Computed values

Formula; Space group; System; Method; Ionization potential [eV]
Ge1 O4 Sn1(100) surface; Cmmm; 12.9 Å film; SCAN; 8.35
ZnWO4; P2/c; (001) surface, 9.8 Å film; DFT (PBEsol); 7.80